{"compound": "W2IrPt", "space_group": "I4/mmm, no. 139", "method": "MACE-MPA-0 (machine-learned potential)", "bulk modulus B [GPa]": 344}
{"compound": "La2SnSe", "space_group": "P4/mmm, no. 123", "method": "r2SCAN+SOC", "E_form [eV atom⁻¹]": -1.60}
{"compound": "HfSiCSn", "space_group": "P3m1", "system": "on the lattice of GeSiCSn", "method": "optB88-vdW", "computed bandgap energy [eV]": 0.00}
{"compound": "Ta3Ni", "space_group": "Pm-3n", "method": "HISS", "computed bandgap energy [eV]": 0.00}
{"compound": "Mg2Cd3SeTe4", "space_group": "R3m", "system": "+0.8% biaxial strain in the (10-10) plane", "method": "PET-MAD-S 1.6 (machine-learned potential)", "lowest zone-center optical phonon frequency (negative if imaginary) [1/cm]": 21.46}
{"compound": "NaLiMgS2", "space_group": "P3m1, no. 156", "method": "MS1", "E_form [eV atom⁻¹]": -1.45}
{"compound": "Pt2IrZn", "space_group": "Cmmm, no. 65", "method": "DFT-r2SCAN", "volume per atom [A^3/atom]": 14.5}
{"compound": "LiCu2VS3Se", "space_group": "Cm", "method": "DFT-r2SCAN", "volume per atom [A^3/atom]": 21.9}
{"compound": "BePbZnCdS4", "space_group": "I-4, no. 82", "method": "DFT-PBEsol", "remark": "doubtful: the cell and its end members may not have kept one structure", "energy of mixing ΔE_mix (reference states: BePbZn2S4 and BePbCd2S4, both in space group I-42m) [meV/atom]": -6.670}
{"compound": "delta′-Ti2N", "space_group": "I41/amd", "method": "SevenNet-0 (machine-learned potential)", "lowest zone-center optical phonon frequency (negative if imaginary) [1/cm]": 178.0}
{"compound": "Ta4Rh", "space_group": "I4/m, no. 87", "method": "optB88-vdW", "volume per atom [A^3/atom]": 17.3}
{"compound": "HfGeS", "space_group": "P4/nmm, no. 129", "method": "DFT-PBEsol", "basal-plane ρ_e-ph at 300 K [μΩ cm]": 12.59, "c-axis ρ_e-ph at 300 K [μΩ cm]": 103.0, "electron-phonon coupling strength λ": 0.185, "electron MFP at 300 K [nm]": 15.33}
{"compound": "Na2CdSbH", "space_group": "P4/mmm, no. 123", "method": "vdW-DF2", "remark": "without LO-TO splitting", "ω_max(Γ) [1/cm]": 745}
{"compound": "MgCu2Ga", "space_group": "P4/mmm, no. 123", "system": "under +3.6% shear between [100] and [001]", "method": "DFT-r2SCAN", "lowest zone-center optical phonon frequency (negative if imaginary) [1/cm]": 87.81}
{"compound": "AuNi2Zn", "space_group": "I-4m2", "system": "on the lattice of AuCu2Zn", "method": "DFT-r2SCAN", "avg. NN distance r_NN [Å]": 2.671, "mean distance between the nickel site and the 12 closest atoms [Å]": 2.675}
{"compound": "SrGeP", "space_group": "P4/nmm, no. 129", "method": "DFT (LDA)", "density of electronic states g(E) within roughly 0.2 eV on either side of the Fermi level [states/eV per atom]": 0.299}
{"compound": "GaBNAs", "space_group": "P-6m2, no. 187", "system": "(0001) biaxial strain, ε = -3%", "method": "PET-OMAD-S+D3(BJ) (machine-learned potential)", "remark": "doubtful: it relaxed to a cell whose proportions differ from the given one's by over 8%", "volume per atom [A^3/atom]": 14.3}
{"compound": "Sc2TiN", "space_group": "Immm, no. 71", "method": "DFT-PBEsol", "bulk modulus B [GPa]": 104}
{"compound": "InAl3AsSb3", "space_group": "Cm, no. 8", "system": "(001) biaxial strain, ε = +2%", "method": "DFT-HSE06", "volume per atom [A^3/atom]": 29.6}
{"compound": "BaCoCuP2", "space_group": "I-4m2, no. 119", "method": "r2SCAN+rVV10", "E_form [eV atom⁻¹]": -0.69}
{"compound": "BaCa4O5", "space_group": "C2/m, no. 12", "method": "SevenNet-0 (machine-learned potential)", "G_H [GPa]": 52.17, "E_Hill [GPa]": 129.8, "maximum zone-centre vibrational frequency of the computational cell [1/cm]": 442.8, "Poisson's ratio (Voigt–Reuss–Hill average)": 0.244, "longitudinal wave velocity of the polycrystalline aggregate [km/s]": 6.224, "v_t (polycrystal) [km/s]": 3.620}
{"compound": "CsRbTe", "space_group": "F-43m, no. 216", "method": "DFT (LDA)", "remark": "doubtful: it includes the strain energy of another functional's geometry", "E_form [eV atom⁻¹]": -1.01}
{"compound": "A-lanthana", "system": "under +3.6% shear between [1-100] and [0001]", "method": "DFT-PBEsol", "E_strain [meV/atom]": 4.251, "shear stress τ [GPa]": 2.386}
{"compound": "Ge3Si7", "space_group": "R3m, no. 160", "method": "DFT-r2SCAN", "average electron effective mass [m_0]": 0.26}